DFT results

r2SCAN+rVV10 run on w-AlN with 12.5% of the cation sites occupied by Mg and 12.5% by Hf (dopants in every other c-plane only), stress-free, Al36Mg6Hf6N48 cell finished: Bader charge of Al (average) = 2.49 e, Bader charge of Mg (average) = 1.69 e, Bader charge of Hf (average) = 2.32 e, Bader charge of N (average) = -2.37 e
LDA run on wurtzite ZnO with silicon substituted on 2.08% of cation sites and a compensating cation-vacancy concentration of 2.08% of cation sites, stress-free, one quasi-random Zn46SiO48 cell (remark: not checked against measurements) finished: static dielectric constant perpendicular to c at fixed strain = 9.54, κ_33 (static, fixed strain) = 10.38
rev-vdW-DF2 run on BH2(ads) on (CH3)3CN-precovered Mo(110) with a (CH3)3CN areal density of 2.9 × 10^14 cm⁻², 1.75 nm² cell (remark: this method missed its lab check on clean surfaces) finished: formation energy w.r.t. BH3(g) + H2(g) = -2.37 eV
transition-state theory on optB88-vdW//r2SCAN+rVV10 run on α-cristobalite SiO2(101) at a coverage of 4.9 Cl nm⁻², reaction Mo(CO)6 → Mo(CO)5* + CO, 1.63 nm² cell, gas at 10 Pa (remark: r2SCAN+rVV10 missed its lab check on sticking probabilities) finished: log10(r_net / s⁻¹) per site at 150 °C, competing reactions neglected = -9.9, log10(r_net / s⁻¹) per site at 250 °C, competing reactions neglected = -7.8, log10(r_net / s⁻¹) per site at 350 °C, competing reactions neglected = -6.4, log10(r_net / s⁻¹) per site at 450 °C, competing reactions neglected = -5.3
transition-state theory on rev-vdW-DF2//r2SCAN+rVV10 run on clean Co(0001) surface, reaction C4H9S* + H2O → BuSH + OH* at a full inhibitor layer of butanethiol (bound by BuSH → C4H9S* + ½ H2; 6.1 per nm²), 1.47 nm² cell, gas at 10 Pa (remark: r2SCAN+rVV10 missed its lab check on layers' densities and losses; a higher saddle may lie on the way) finished: log10(r_net / s⁻¹) per site at 150 °C, competing reactions neglected = -18.6, log10(r_net / s⁻¹) per site at 250 °C, competing reactions neglected = -13.7, log10(r_net / s⁻¹) per site at 350 °C, competing reactions neglected = -10.5, log10(r_net / s⁻¹) per site at 450 °C, competing reactions neglected = -8.4
LAK run on La on Zr's site in a stack of orthorhombic Hf0.5Zr0.5O2 between W(001) electrodes with 6.0 more O per nm², 2.7 Å from the electrode's outer plane at interface 1, at a site bonded to 7 O, 7.5×10¹³ per cm² (remark: one site in one model; includes a wider rearrangement of the stack; another form of the defect shifts it differently; only its sign was checked against measurements) finished: ΔΦ_B,n (> 0 when the effective work function increases) = -0.19 eV
binary-encounter-Bethe (BEB) theory on Hartree-Fock orbitals with an ωB97M-V threshold run on gaseous InBr2I, name: dibromoiodoindium (remark: not checked against measurements) finished: ionization rate constant K_iz for Maxwellian electrons at T_e = 2 eV = 5.2e-16 m³/s, ionization rate constant K_iz for Maxwellian electrons at T_e = 3 eV = 4.4e-15 m³/s, ionization rate constant K_iz for Maxwellian electrons at T_e = 5 eV = 2.8e-14 m³/s, ionization rate constant K_iz for Maxwellian electrons at T_e = 10 eV = 1.3e-13 m³/s
harmonic transition-state theory on RPBE//rev-vdW-DF2 run on CH3O(ads) → HCHO(ads) + H(ads) on the Ir(211) surface finished: log10 of the forward rate constant in s⁻¹ at 200 °C = 9.3, log10 of the forward rate constant in s⁻¹ at 300 °C = 9.9, log10 of the forward rate constant in s⁻¹ at 400 °C = 10.3, log10 of the site-normalized backward rate constant in s⁻¹ at unit coverages, 300 °C = 5.1
optB88-vdW//r2SCAN+rVV10 run on a-TiO2 (4.1 OH/nm²), reaction [C6H6N]* + MoO2Cl2 → Cl* + [C6H6N]MoO2Cl at a full inhibitor layer of aniline (bound by aniline + OH* → C6H6N* + H2O; 2.7 per nm²), 1.46 nm² cell (remark: not checked against measurements; one patch of a glass that a learned potential made) finished: energy change of reaction from isolated reactants to adsorbed products = -1.18 eV, reaction energy including product desorption, relative to the separated reactants = 0.00 eV
r2SCAN+rVV10 run on clean RuAl(110) slab, surface Al atom (bonded to 6 Ru and 2 Al, and to Mo of the adsorbate; 0.3 Å below the adsorbate-free surface's top heavy atom) beside intact adsorbed MoCl5, coverage 1.00 per nm² (remark: at best metastable, as a reacted form is lower) finished: shortest Al–Ru bond length = 2.40 angstrom, maximum Al–Ru bond length = 2.58 angstrom, d(Al–Al) = 2.76 angstrom, Al(surface)-Mo(adsorbate) bond distance = 2.58 angstrom
r2SCAN run on H interstitial in amorphous InGaZnO4 (cooling rate 3 K/ps), charge -1, with H bonded to In at 1.89 Å, In at 2.04 Å, and 2.42 Å from the nearest O (remark: a learned potential made the glass; this method's wavenumbers just missed their lab check) finished: highest-frequency H vibrational mode (harmonic) = 1290 1/cm, Bader atomic charge of H = -0.44 e
DD-PBE0 on HSE06 geometries run on 4H-SiC [P63mc], interstitial Si, 4H polytype, charge +3, spin 1/2, about C3v symmetry, nucleus: Si with 4 C at 1.83 to 2.06 Å and 1 Si at 2.36 Å, 2.36 Å from the atom with the most spin, mean of 3 alike (remark: this charge is never the stable one; the isotropic part lacks core polarization) finished: Si-29 contact hyperfine constant = -50.7 MHz, ²⁹Si anisotropic hyperfine parameter b (with A∥ = a + 2b) = 0.29 MHz
LC-ωPBE-D3(BJ)/SMD//B3LYP-D4 run on H3PO4-aided reaction of Si(OH)3-N(SiH3)2 (SiN cluster model) with liquid water to break the Si-N bond, 3 further explicit waters, etchant at 1 mol/L, associative path (remark: this method missed its lab check; in ωB97M-V/SMD it lies below a neighboring minimum, so is no barrier from that side) finished: relative free energy of the second transition structure (H transfer) at 25 °C, with the sum of the isolated reactants set to zero = 45.4 kJ/mol, free energy at 25 °C of the third activated complex (cleavage of the Si-N bond) with the separated reactants taken as zero = 46.7 kJ/mol
scalar-relativistic r2SCAN run on an isolated pair of neutral In and Os atoms, lowest electronic state found, positive if the Os end is positive finished: μ at 0.9 Å separation = 2.50 D, μ at 1 Å separation = 3.07 D, μ at 1.1 Å separation = 2.83 D, μ at 1.2 Å separation = 2.18 D, μ at 1.3 Å separation = 1.61 D, μ at 1.4 Å separation = 1.12 D
r2SCAN+rVV10//rev-vdW-DF2 run on Al(CH2CHCH2)Cl2/CoAl(110) with mixed Al/Co termination (remark: the same calculation in rev-vdW-DF2 missed its lab check; some starts fell apart, so it may be short-lived; the slab's lower magnetic state isn't used) finished: energy of adsorption (negative = exothermic) = -3.30 eV, formation energy (reference phases: Al(s), CH4(g), HCl(g), H2(g)) = -1.75 eV
r2SCAN run on a-ZrO2 dielectric layer contacted on both sides by TiN(001) (remark: one small model of the interface) finished: areal Bader electron transfer to the metal gate (positive = gate gains electrons) = -1.22 per nm²
r2SCAN+rVV10 on rescaled PBEsol geometries run on Al3Sc, open ledge with line direction [11-2] on the (111)-oriented surface, L12 structure, unreconstructed, one layer high, from the vicinal (243) surface with terraces 8.6 Å wide, lowest-energy edge termination in PBEsol at midway chemical potentials, whose least coordinated atom is Sc with 6 neighbours, with 0.33 more Sc atoms per period than the crystal and its terraces would have (remark: such dipoles came out smaller than the few measured ones) finished: dipole moment per step-edge period μ_step (positive for a work function decrease) = 1.480 D
HSE06 on r2SCAN geometries run on heavily doped InAs (F-43m) with 3.12% substitution of As by Bi ([Bi] = 5.6×10²⁰ cm⁻³), periodic array of neutral dopants, at the undoped r2SCAN+rVV10 lattice, no spin-orbit coupling (remark: not checked against measurements) finished: free carriers per dopant in the host bands = 0.00, theoretical band gap E_g of the undoped host = 0.381 eV, theoretical bandgap from the top of the filled bands to the bottom of the empty bands in the doped cell, on the sampled k-mesh = 0.335 eV
DD-r2SCAN run on β-Si3N4, Bi_Si, in its lowest form at each charge (remark: the supercell may bias an open shell's anisotropy; not checked against measurements) finished: biaxial strain coefficient of the formation energy ((001) plane, tensile strain positive) in charge state -2, Fermi energy at the valence-band maximum = -435 meV/%, strain derivative of the defect formation energy for uniaxial stress along [100] (tensile strain positive), charge state -2, E_F at the VBM, minimum over defect orientations = -286 meV/%, upper limit over orientations of the formation energy vs. tensile strain slope, uniaxial stress along [100], charge -2, Fermi energy at the valence band edge = -2 meV/%
r2SCAN + SOC run on Li3Pd [Fm-3m, no. 225], r2SCAN structure finished: areal ballistic conductance for transport normal to the (001) plane = 0.590 ×10¹⁵ S/m², areal ballistic conductance for transport normal to the (110) plane = 0.543 ×10¹⁵ S/m², areal ballistic conductance for transport normal to the (111) plane = 0.581 ×10¹⁵ S/m²
HSE06 on r2SCAN+rVV10 geometries run on freestanding ZrO2 membrane with (010) faces and 6 cation layers, derived from the polar oIII polymorph (Pca2_1), polar axis c, with 1 NH3 taken up on each face per 27 Å² cell (remark: not checked against measurements; sensitive to the arrangement of H) finished: magnitude of the vacuum potential step across the slab = 0.00 eV, Δ(E_vac − E_VBM) relative to the bare film (bulk VBM, mean of the two faces) = -2.03 eV
transition-state theory on optB88-vdW//r2SCAN+rVV10 run on clean Cu(111) surface, HfI4 adsorbed on a full inhibitor layer of acetylacetone (enol) (bound by Hacac → C5H7O2* + ½ H2; 2.7 per nm²), 1.48 nm² cell (remark: not checked against measurements; it binds more strongly between the inhibitors; with estimated vibrations) finished: log10 of the molecular desorption rate constant in s⁻¹ at 150 °C = 11.5, log10 of the molecular desorption rate constant in s⁻¹ at 250 °C = 12.7
r2SCAN+rVV10 run on a shorted capacitor of polar (Pca21) Hf0.5Zr0.5O2 (001) between W(110) electrodes, 8 cation planes thick, ordered alloy, bcc W strained to fit the film, abrupt single-domain model, polarization counted from cubic fluorite, with 1/2 O removed for each outermost cation at its top interface, polarized toward the top interface (remark: not checked against measurements; includes any change in the interface's reconstruction) finished: uncorrected oxygen removal energy at the stoichiometric interface with respect to O2 at 0 K = 4.84 eV per O removed
rev-vdW-DF2 run on a 2-atom Ni cluster on monolayer h-BN, lowest form found, unreacted with the surface (remark: the same calculation in r2SCAN+rVV10 missed its lab check) finished: energy gain per atom on clustering of isolated adatoms (positive if clustering is favorable) = 0.70 eV, reaction energy for cluster(N) → cluster(N−1) + isolated adatom, all adsorbed = 1.40 eV, excess energy per atom relative to the bulk metal = 3.04 eV
r2SCAN run on a random diamond-cubic Si0.5Ge0.5 alloy finished: lattice constant a = 5.553 angstrom, Ge-Ge bond length (average) = 2.446 angstrom, mean d(Ge-Si) = 2.403 angstrom, Si-Si bond length (average) = 2.367 angstrom
rev-vdW-DF2 run on WOBr3(ads) on W(110) (remark: a bond is so stretched that an adsorbate may be little more than its pieces; some starts fell apart, so it may be short-lived) finished: minimum W-W bond length between adsorbate and surface = 2.65 angstrom, shortest Br–W bond length between adsorbate and surface = 2.68 angstrom, shortest O–W bond length between adsorbate and surface = 2.01 angstrom, tungsten–bromine bond length in the adsorbate = 2.50 angstrom, tungsten–oxygen bond length in the adsorbate = 1.84 angstrom
transition-state theory on optB88-vdW//r2SCAN+rVV10 run on a-HfO2 (6.7 OH/nm²), reaction HfCl4 → HfCl3* + Cl* at a full inhibitor layer of bis(dimethylamino)dimethylsilane (bound by SiMe2(NMe2)2 + H* → SiC4H12N* + C2H7N; 1.7 per nm²), less one molecule per cell,, 1.19 nm² cell, gas at 10 Pa (remark: not checked against measurements; one patch of a glass that a learned potential made; with estimated vibrations) finished: common logarithm of the forward reaction rate coefficient (per second, from the adsorbed state) at 250 °C = 8.2
r2SCAN run on diamond cubic Si [Fd-3m, no. 227], Sn_Si–C_Si pair, in its lowest form at each charge finished: lowest eigenvalue of the elastic dipole tensor in charge state 0 (positive for lattice expansion) = -8.1 eV, median of the three elastic dipole tensor eigenvalues for the defect with charge 0 (positive when the crystal tends to expand) = -8.1 eV, P_1 in the 0 charge state (elastic dipole principal values ordered P_1 ≥ P_2 ≥ P_3, positive for dilatation of the crystal) = -6.0 eV
RPBE//rev-vdW-DF2 run on SiH2Cl2 adspecies on the Si-terminated (011) surface of PtSi (cell axes b < a < c) (remark: the same calculation in rev-vdW-DF2 missed its lab check) finished: energy of adsorption (negative = exothermic) = 0.22 eV, reaction energy to form it from the gases HCl, SiH4 and H2 = -1.20 eV
transition-state theory on rev-vdW-DF2//r2SCAN+rVV10 run on clean Ru(0001) surface, reaction AlMe3 → AlMe2* + Me* (AlMe3 = trimethylaluminium) at a full inhibitor layer of bis(dimethylamino)dimethylsilane (bound by SiMe2(NMe2)2 → SiC6H17N2* + ½ H2; 1.9 per nm²), 1.57 nm² cell, gas at 10 Pa (remark: not checked against measurements; from a constrained structure, not a true saddle; the inhibitors move aside, over an unknown barrier; the top may be a constrained point on the way into the layer; with estimated vibrations) finished: common logarithm of the forward reaction rate coefficient (per second, from the adsorbed state) at 250 °C = 4.0
r2SCAN-D4//ωB97X-D3(BJ) run on process NbO(OH)(g) + e⁻ → Nb(OH)(g) + O⁺(g) + 2e⁻ (remark: not checked against measurements) finished: 0 K thermochemical threshold energy = 21.21 eV
scalar-relativistic r2SCAN run on an isolated pair of neutral Cd and Pt atoms, lowest electronic state found finished: HOMO eigenvalue at an interatomic distance of 1.5 Å = -4.76 eV, HOMO eigenvalue at an interatomic distance of 1.6 Å = -4.76 eV, HOMO eigenvalue at an interatomic distance of 1.8 Å = -4.79 eV, HOMO eigenvalue at an interatomic distance of 2 Å = -4.51 eV, HOMO eigenvalue at an interatomic distance of 2.2 Å = -4.29 eV, HOMO eigenvalue at an interatomic distance of 2.4 Å = -4.33 eV